DFT results

compound	symmetry	case	theory	remark	electron band mass [m0]	expt.
C11Si	Cm	-	DFT-r2SCAN	-	0.61	-
HfSiC2	P63mc	+0.8% biaxial strain in the (0001) plane	DFT-PBE	-	0.32	-
Ba2PbSn3O9	P4/mmm	+1% uniaxial strain along [100]	DFT-PBEsol	-	0.19	-
SrPbTi2O6	P4/mmm	-3% biaxial strain in the (001) plane, other dimensions held	DFT-r2SCAN	doubtful	0.63	-
KMgLaWO6	F-43m	-	DFT (LDA)	-	1.11	-
InGaO3	R3c	-	DFT-PBEsol	-	0.18	-
Mg2SnSe3	Immm	-	PBE+D3(BJ)	-	0.29	-
SnGePbSiO8	Imm2	-	RPBE	-	0.17	-
BaPbHf2O6	P4/mmm	-	LAK	-	0.69	-
SiSe2	I-42d	on the lattice of GeSe2	DFT-r2SCAN	doubtful	0.64	-
GaAl2B3N6	Cm	-	DFT-r2SCAN	doubtful	0.57	-
alpha-LiAlO2	-	-	PBE+D3	-	0.51	-
GeBi4Te7	P-3m1	-	rev-vdW-DF2	-	0.11	electron mass 0.27 m_e (298 K, conductivity mass, strongly degenerate n-type, plasma-edge reflectivity)
ZrGeO4	Pmn2_1	-	WC	-	0.39	-
Ca2PbCl6	P-3m1	-	LAK	-	0.83	-
LaBiAl2O6	I-42m	-	revPBE	-	0.32	-
cubic K3Sb	-	-	DFT-r2SCAN	-	0.16	-
baddeleyite-type TiO2	P21/c	-	GLLB-SC	doubtful	2.32	TiO2 (anatase, I41/amd): electron mass 1 m_e (approximate)
Sr3SnTi2O9	Cmmm	-	PBE+U	doubtful	1.52	-
Ge5Si9	R3m	-0.5% biaxial strain in the (10-10) plane	GFN1-xTB (tight binding)	doubtful: the gap is so narrow that the bands may be inverted	0.33	-
Al2B2N3As	Pmm2	at 2 GPa	DFT-PBEsol	-	0.30	-
Sr2HfTiO6	Amm2	-	DFT-PBE	doubtful	2.87	-
AlIn4GaTe3Se3	-	sheet	DFT-r2SCAN	-	0.17	-
ScGaN2	P3m1	+4.5% biaxial strain in the (11-20) plane, other dimensions held	DFT (LDA)	-	0.20	-